DFT results

crystal	space group	case	functional	remark	result
Au3Pt	C2/m	neutral Au vacancy defect (site 2 of 3), 32-site supercell	r2SCAN+SOC	-	density of states within about 0.4 eV of the Fermi level 0.348 states/eV per atom
In3Y10Te3	P-62m	neutral In-on-Y antisite (next to 2 In, 3 Te and 10 Y), 32-site supercell	LDA	-	density of states within about 0.4 eV of the Fermi level 0.792 states/eV per atom
zeta′-SnAu5	-	-	HISS	-	density of states within about 0.4 eV of the Fermi level 0.231 states/eV per atom
Ni4Co3W	I4/mmm	-	optPBE-vdW	-	density of states within about 0.4 eV of the Fermi level 1.150 states/eV per atom; spin polarisation near the Fermi level -34.93 %; largest spin moment on one atom 1.689 μB
Sc3C2Sb	P63/mmc	Hf substituting for Sc (3-fold site), 1 in 18	HSE06	doubtful: the cells may differ in a second way, such as a distortion that only some of them made, so their differences needn't come from the stated change	density of states within about 0.4 eV of the Fermi level 0.223 states/eV per atom
Mo2WTiSi8	P4/mmm	neutral Ti vacancy defect, 48-site supercell	PBEsol	-	density of states within about 0.4 eV of the Fermi level 0.247 states/eV per atom
TaS2	R-3m	W on the Ta site, 1-in-8 replacement	LDA	-	density of states within about 0.4 eV of the Fermi level 0.468 states/eV per atom
Sc5Si3	P63/mcm	Hf on the Sc site (8-fold site), 1-in-30 replacement	vdW-DF-cx	-	density of states within about 0.4 eV of the Fermi level 0.713 states/eV per atom
B2 AlY	-	-	vdW-DF-cx	-	density of states within about 0.4 eV of the Fermi level 0.423 states/eV per atom; shear modulus (Hill average) 37.08 GPa; Young's modulus (Hill average) 93.59 GPa; elastic constant C11 84.21 GPa; elastic constant C12 56.21 GPa; elastic constant C44 69.48 GPa
Sn2RhHf6	P-62m	Sc on the Hf site (13-fold site), 1-in-18 replacement	r2SCAN	-	density of states within about 0.4 eV of the Fermi level 0.766 states/eV per atom
Al7Pd2Y3	R-3m	Ag on the Pd site, 1-in-8 replacement	SG4	-	density of states within about 0.4 eV of the Fermi level 0.481 states/eV per atom
AlWTa2	P4/mmm	Ge on the Al site, 1-in-8 replacement	HSE06	-	density of states within about 0.4 eV of the Fermi level 0.400 states/eV per atom
Y3Ca2S6	C2/m	neutral Ca vacancy defect, 33-site supercell	HISS	-	density of states within about 0.4 eV of the Fermi level 0.145 states/eV per atom
Ta5Si3	Fmmm	Ag on the Ta site (11-fold site), 1-in-20 replacement	PBEsol	-	density of states within about 0.4 eV of the Fermi level 0.349 states/eV per atom
SnInNi3Se2	R-3m	-	LAK	-	density of states within about 0.4 eV of the Fermi level 0.453 states/eV per atom
MoW3O8	Cm	neutral W vacancy defect (site 1 of 3), 36-site supercell	HSE06	-	density of states within about 0.4 eV of the Fermi level 0.094 states/eV per atom
A15 CoV3	-	Bi on the vanadium site, 1-in-24 replacement	LDA	doubtful: the average over energy may be far from the value at the Fermi level itself, and can even change the other way	density of states within about 0.4 eV of the Fermi level 1.105 states/eV per atom
Cu7Ag2	R-3	Pt on the Cu site (next to 6 Ag and 6 Cu), 1-in-28 replacement	r2SCAN	-	density of states within about 0.4 eV of the Fermi level 0.287 states/eV per atom
Ti10Si7	P-31m	neutral Ti vacancy defect (site 2 of 3), 34-site supercell	HSE06	-	density of states within about 0.4 eV of the Fermi level 0.528 states/eV per atom
InMg8	I4/mmm	-	r2SCAN	-	density of states within about 0.4 eV of the Fermi level 0.370 states/eV per atom
Sn7Fe2La3	P2/m	Y on the La site (next to 4 Fe and 10 Sn), 1-in-6 replacement	PBEsol	-	density of states within about 0.4 eV of the Fermi level 0.735 states/eV per atom; spin polarisation near the Fermi level -15.57 %
cubic perovskite MoBaO3	-	Sc on the Mo site, 1-in-8 replacement	PBEsol	-	density of states within about 0.4 eV of the Fermi level 0.324 states/eV per atom
PtMg2Sr	R3m	Au on the Pt site, 1-in-8 replacement	r2SCAN	-	density of states within about 0.4 eV of the Fermi level 0.545 states/eV per atom
Pd4RuTi3	P4/mmm	neutral interstitial O, 32-site supercell	r2SCAN	-	density of states within about 0.4 eV of the Fermi level 0.511 states/eV per atom
Ag5Y	F-43m	neutral Ag-on-Y antisite, 24-site supercell	MS1	-	density of states within about 0.4 eV of the Fermi level 0.435 states/eV per atom
MgMnSn4	Fmmm	neutral Mn interstitial, 24-atom cell	HISS	-	density of states within about 0.4 eV of the Fermi level 0.373 states/eV per atom; spin polarisation near the Fermi level -1.07 %; net spin moment of the cell 4.132 μB; largest spin moment on one atom 4.230 μB
VZrTe4	-	2D sheet	r2SCAN	-	density of states within about 0.4 eV of the Fermi level 0.458 states/eV per atom; spin polarisation near the Fermi level 58.71 %; largest spin moment on one atom 1.827 μB
In3NiSc4	P4/mmm	-	r2SCAN	-	density of states within about 0.4 eV of the Fermi level 0.531 states/eV per atom; spin polarisation near the Fermi level 21.44 %; largest spin moment on one atom 0.432 μB
Pt3SrP	C2/m	neutral interstitial Ar, 30-site supercell	HSE12	-	density of states within about 0.4 eV of the Fermi level 0.237 states/eV per atom
Fe6MnCo2	R-3	-	LDA	-	density of states within about 0.4 eV of the Fermi level 1.230 states/eV per atom; spin polarisation near the Fermi level 7.53 %; largest spin moment on one atom 2.175 μB
InPt4Hf	P21/m	Fe on the Pt site (next to 3 Hf, 1 In and 8 Pt), 1-in-16 replacement	HSE06	-	density of states within about 0.4 eV of the Fermi level 0.242 states/eV per atom; spin polarisation near the Fermi level -13.51 %; net spin moment of the cell 3.663 μB; largest spin moment on one atom 3.459 μB
W2Nb2S5Se3	Pm	-	r2SCAN+rVV10	-	density of states within about 0.4 eV of the Fermi level 0.473 states/eV per atom